Computed values

crystal	space group	system	functional	remark	result
trigonal K2PdC2	P-3m1, No. 164	+0.5% uniaxial strain parallel to [0001]	DFT (PBEsol)	doubtful	mean κ_lat (T = 300 K) 6.713 W/mK; lattice contribution to the c-axis thermal conductivity at 300 K 16.32 W/mK; lattice thermal conductivity (κxx + κyy + κzz)/3 at 300 K with one isotope per element 6.873 W/mK
trigonal MgCdS2	P3m1, No. 156	-	PET-OMAD-S+D3(BJ) (machine-learned potential)	-	mean κ_lat (T = 300 K) 9.233 W/mK; phonon thermal conductivity perpendicular to the c-axis at 300 K 10.08 W/mK; lattice contribution to the c-axis thermal conductivity at 300 K 7.535 W/mK; lattice thermal conductivity (κxx + κyy + κzz)/3 at 300 K with one isotope per element 9.502 W/mK
In2GaP2As	I-4m2	-	PET-OMat-S (machine-learned potential)	-	mean κ_lat (T = 300 K) 18.72 W/mK; phonon thermal conductivity perpendicular to the c-axis at 300 K 21.14 W/mK; lattice thermal conductivity (κxx + κyy + κzz)/3 at 300 K with one isotope per element 18.89 W/mK
cubic Ca3NSb	Pm-3m, No. 221	biaxial ε∥ = -1%, (111) plane	PET-OMAD-S (machine-learned potential)	-	mean κ_lat (T = 300 K) 6.336 W/mK; phonon thermal conductivity perpendicular to the c-axis at 300 K 6.501 W/mK; lattice contribution to the c-axis thermal conductivity at 300 K 6.008 W/mK; lattice thermal conductivity (κxx + κyy + κzz)/3 at 300 K with one isotope per element 6.443 W/mK